| Compound | Symmetry | Case | Functional | Calculated smallest direct gap [eV] |
|---|---|---|---|---|
| GaAl2Sb3 | P3m1 | at 4 GPa | GGA-PBE | 0.727 |